Crystal  System  Method  ΔH_f [eV atom⁻¹]  measured
scheelite-type PbWO4  starting from the I41/a structure  PBEsol  -1.95  formation enthalpy -1121 kJ/mol (298 K)